## VTaN2 (P3m1)
PW91 results
computed bandgap energy: 0.00 eV

## TiOHCl (Pmm2), biaxial ε_∥ = -0.8%, (001) plane
PBE results
computed bandgap energy: 0.00 eV

## LiSbSe2 (Pmmm)
HSEsol results
computed bandgap energy: 0.00 eV

## rock-salt TiN (Fm-3m), +1% uniaxial strain along [111]
PBE results
computed bandgap energy: 0.00 eV
measured: unstrained TiN (rock-salt (B1), Fm-3m): band gap = 0 eV (a metal, no gap)